Simulation summary

We ran AM05 on cubic SrCaFeGeO6 (F-43m) (remark: doubtful: it includes the strain energy of another functional's geometry) and found that its formation energy per atom is -2.2 eV per atom.